DFT results

ZrB2 in P6/mmm, In on B's site | optB86b-vdW on r²SCAN geometries (remark: not checked against measurements; may not be converged with the cell's size) | heat of solution of indium (references: bulk In and bulk B): 6.64 eV